DFT results

a-SiO2 (F coverage: 4.1 nm⁻²), reaction HfCp(NMe2)3 → Hf(C5H5)(NMe2)2* + NMe2* (opening one of the surface's Si-O bonds; HfCp(NMe2)3 = (cyclopentadienyl)tris(dimethylamido)hafnium), in-plane cell area 1.45 nm², pressure of the gas 10 Pa by transition-state theory on rev-vdW-DF2//r2SCAN+rVV10 (remark: this method missed its lab check on sticking probabilities; one patch of a glass that a learned potential made; the product can fall back, so it assumes a further step that takes 1 s; the slab has a lower form; with estimated vibrations) -> log10 of the net rate per site in s⁻¹, ignoring competing reactions (150 °C) -2.1, log10 of the net rate per site in s⁻¹, ignoring competing reactions (250 °C) -5.2, log10 of the net rate per site in s⁻¹, ignoring competing reactions (350 °C) -7.3, log10 of the net rate per site in s⁻¹, ignoring competing reactions (450 °C) -8.7